compound, symmetry, observed, functional, remark, result
HgBeS2, Pna21, -, DFT-r2SCAN, -, Ps 66.3 μC/cm²; upper bound on the polarization switching barrier 168 meV/atom; polar double-well depth (upper bound) 168 meV/atom; upper bound on the ideal switching field 30.3 MV/cm; E_nonpolar − E_polar 168 meV/atom
monoclinic AuBrF6, P21, -, r2SCAN+rVV10, -, Ps 1.4 μC/cm²; upper bound on the polarization switching barrier 7.1 meV/atom; polar double-well depth (upper bound) 7.1 meV/atom; E_nonpolar − E_polar 7.1 meV/atom
orthorhombic Tm2CrS4, Pca21, -, DFT-r2SCAN, 4f levels left out, Ps 9.5 μC/cm²; upper bound on the polarization switching barrier 3.2 meV/atom; polar double-well depth (upper bound) 1.4 meV/atom; upper bound on the ideal switching field 9.5 MV/cm; E_nonpolar − E_polar 1.4 meV/atom
monoclinic Fe3TeO8, P2, -, r2SCAN+U, -, Ps 102 μC/cm²; upper bound on the polarization switching barrier 226 meV/atom
NaCaSiO3(OH), P21, -, DFT-r2SCAN, -, Ps 6.3 μC/cm²; upper bound on the polarization switching barrier 6.5 meV/atom; polar double-well depth (upper bound) 6.5 meV/atom; upper bound on the ideal switching field 21.3 MV/cm; E_nonpolar − E_polar 6.5 meV/atom
monoclinic SrAl2O4, C2, -, DFT-r2SCAN, -, Ps 4.8 μC/cm²; upper bound on the polarization switching barrier 28.0 meV/atom; polar double-well depth (upper bound) 28.0 meV/atom; upper bound on the ideal switching field 135 MV/cm; E_nonpolar − E_polar 28.0 meV/atom
orthorhombic Ba5P2OS, Cmc21, -, r2SCAN+rVV10, -, Ps 21.0 μC/cm²; upper bound on the polarization switching barrier 44.6 meV/atom; polar double-well depth (upper bound) 44.6 meV/atom; upper bound on the ideal switching field 28.4 MV/cm; E_nonpolar − E_polar 44.6 meV/atom
orthorhombic Sr3SnSe4, Pmm2, -, r2SCAN+rVV10, -, Ps 11.4 μC/cm²; upper bound on the polarization switching barrier 3.6 meV/atom; polar double-well depth (upper bound) 3.6 meV/atom; upper bound on the ideal switching field 2.8 MV/cm; E_nonpolar − E_polar 3.6 meV/atom
monoclinic Bi6MgO8(SO4)2, C2, -, DFT-r2SCAN, -, Ps 36.2 μC/cm²; upper bound on the polarization switching barrier 40.4 meV/atom; polar double-well depth (upper bound) 40.4 meV/atom; upper bound on the ideal switching field 20.4 MV/cm; E_nonpolar − E_polar 40.4 meV/atom
orthorhombic PbReO4Cl, Pmn21, -, DFT-r2SCAN, -, Ps 70.1 μC/cm²; upper bound on the polarization switching barrier 84.3 meV/atom; polar double-well depth (upper bound) 84.3 meV/atom; upper bound on the ideal switching field 17.9 MV/cm; E_nonpolar − E_polar 84.3 meV/atom
orthorhombic Na2PdSe2, Cmc21, -, DFT-r2SCAN, -, Ps 7.1 μC/cm²; upper bound on the polarization switching barrier 4.5 meV/atom; polar double-well depth (upper bound) 4.5 meV/atom; upper bound on the ideal switching field 7.2 MV/cm; E_nonpolar − E_polar 4.5 meV/atom
orthorhombic Sr2Nb2O7, Cmc21, spontaneous polarisation = 9 μC/cm² (298 K), DFT-r2SCAN, -, Ps 28.2 μC/cm²; upper bound on the polarization switching barrier 4.3 meV/atom; polar double-well depth (upper bound) 4.3 meV/atom; upper bound on the ideal switching field 2.7 MV/cm; E_nonpolar − E_polar 4.3 meV/atom
rhombohedral Mg3In2S6, R3, -, r2SCAN+rVV10, -, Ps 52.1 μC/cm²; upper bound on the polarization switching barrier 28.7 meV/atom; polar double-well depth (upper bound) 17.6 meV/atom; upper bound on the ideal switching field 14.0 MV/cm; E_nonpolar − E_polar 17.6 meV/atom
MgSnO3, R3c, -, DFT-r2SCAN, -, Ps 74.3 μC/cm²; upper bound on the polarization switching barrier 105 meV/atom; polar double-well depth (upper bound) 105 meV/atom; upper bound on the ideal switching field 31.6 MV/cm; E_nonpolar − E_polar 105 meV/atom
orthorhombic BaMgF4, Cmc21, spontaneous polarisation = 7.7 μC/cm², DFT-r2SCAN, -, Ps 8.2 μC/cm²; upper bound on the polarization switching barrier 7.6 meV/atom; polar double-well depth (upper bound) 7.6 meV/atom; upper bound on the ideal switching field 15.8 MV/cm; E_nonpolar − E_polar 7.6 meV/atom
monoclinic KLaGeS4, P21, -, r2SCAN+rVV10, -, Ps 7.5 μC/cm²; upper bound on the polarization switching barrier 2.2 meV/atom; polar double-well depth (upper bound) 2.2 meV/atom; upper bound on the ideal switching field 2.8 MV/cm; E_nonpolar − E_polar 2.2 meV/atom